Simulation summary

Formula & Symmetry & Case & Method & Remark & Result \\
\hline
aqueous cleavage of the Hf-O bond of HfF3-OSi(OH)3 (a cluster model of a silicate of Hf) by water & - & neat H₂O, hydrolytic route, 3 added explicit H₂O & PBE0-D3(BJ)/SMD//B3LYP-D4 & this method missed its lab check; no saddle was found, so a constrained structure stands in for it; includes the metal's uptake of water; the metal may hold too few waters; forms with a further bridge, which can be much lower, were left out & Gibbs energy of the transition state relative to the separated reactants (Hf-O breaks, 25 °C) -18.3 kJ/mol \\
gas-phase dissociation PdMe → Pd + CH3 & - & - & B2GP-PLYP-D3(BJ)//ωB97X-D3(BJ) & not checked against measurements & bond dissociation energy at 0 K 1.79 eV \\
gas-phase reaction Hf(CH3O)3Cp + Si(OH)(NH2)3 → Hf(OSi(NH2)3)(CH3O)2Cp + CH3OH & - & second reactant: a molecular model of a silanol on nitride; surface modeled: silicon nitride & ωB97X-D3(BJ) & - & Hf-O distance (reacting bond in the first reactant) 1.94 Å; Hf-O Mayer bond order (reacting bond in the first reactant) 1.02; Hirshfeld charge on the Hf in the first reactant 0.73 e; H-O distance (reacting bond in the second reactant) 0.96 Å; H-O Mayer bond order (reacting bond in the second reactant) 0.94 \\
reactant complex of the gas-phase reaction Hf(CH3O)3Cp + SiH3OH → Hf(OSiH3)(CH3O)3 + CpH & - & singlet; second reactant: a molecular model of a lone silanol, in its smallest model; surface modeled: silica & PW6B95-D3(BJ)//ωB97X-D3(BJ) & not checked against measurements & enthalpy at 298 K relative to the separated reactants -48.6 kJ/mol \\
otherwise H-terminated Si(001)-2×1 & - & band of the rock of NH2 bonded to Ge (one mode per cell) at the reacting site after the step NH3(g) → NH2* + H* (at the two atoms of one dimer (bare Ge and bare Ge)), cell covering 2.4 square nanometres & PBEsol & the product may have lower forms & harmonic wavenumber 850 cm-1 \\
gallium monoarsenide & F-43m & coherent twin boundary with (111) as the twin plane, rotation twin, 3% compression along the plane normal, enthalpy at that constant normal stress, repeat distance 35 Å & HSE06 on r2SCAN geometries & not checked against measurements & calculated band gap without the fault 1.356 eV \\
gaseous trimethyl(pyrrolidino)silane (SiMe3(NC4H8)) & - & C atom (bonded to 3 H and Si; one of 3 alike), isolated molecule & r2SCAN on r2SCAN+rVV10 geometries & - & Bader charge of C (ground state) -0.72 e; Bader charge of C (with the core hole, counting its charge) -1.40 e; range of the initial-state C 1s shifts over the like atoms (highest less lowest) 0.09 eV \\
polar orthorhombic HfO$_2$ (space group Pca2_1) with 12.5% of the cations replaced by Ga and 12.5% by Ta & - & fully relaxed Hf$_{24}$Ga$_4$Ta$_4$O$_{64}$ supercell, one special quasi-random structure & LDA & not checked against measurements & mean optical permittivity 5.26 \\
ZnEt2 adsorbed on fluorinated α-Al2O3(0001), with 15.3 bridging F per nm² & - & molecularly adsorbed at 0.73 per nm² & r2SCAN+rVV10 & - & net Bader charge on the adsorbate 0.03 e; vacuum level shift on adsorption 0.02 eV \\
interstitial O$_2$ molecule in InGaZnO$_4$ (amorphous, low density, 5.53 g/cm³) & - & averaged over sites bordering voids & r2SCAN & a learned potential made the glass; not checked against measurements, and a related check on crystals missed & transition level below conduction band (0/-2) 0.19 eV; transition level below conduction band (0/-1) 0.24 eV; transition level below conduction band (-1/-2) 0.14 eV \\
second transition state in the aqueous cleavage of the Si-N bond of Si(NH2)2F-NH2 (a cluster model of silicon nitride) by F⁻ & - & 3 further explicit waters, etchant at 1 mol/L, associative path; at this point: 2 H transfers & B3LYP-D4/C-PCM & - & Si-N distance (bond to the leaving group) 1.726 Å; magnitude of the imaginary frequency 782 cm-1 \\
H-covered TiN(100) at a coverage of 22.4 H atoms/nm², starting from the clean surface & - & removal of one surface atom as NH3(g), simulation cell with a 0.71 nm² cross-section parallel to the surface & r2SCAN+rVV10 & not checked against measurements; a rebuilt layer, which a real surface needn't reach; an upper bound & removal energy (at the easiest site found, with any ligands taken from the surface) 1.19 eV \\